With HSE06 (partly with r²SCAN force constants) + T-matrix and Boltzmann transport, we obtain for Al on C's site in 3C-SiC (F-43m) (charge +1, 2 unpaired electrons, no free-carrier scattering, 1e20 defects/cm³) (remark: the same calculation in r2SCAN missed its lab check on dopants that give free carriers; the defect's scattering is probably a little low; leaves out scattering by the defect's spin or reorientation; may not be converged in the phonon mesh; rough, as its electronic state depends on the k-points) a k$_L$ (T = 200 K) of 272 W/mK, a k$_L$ (T = 400 K) of 154 W/mK and a k$_L$ (T = 600 K) of 112 W/mK.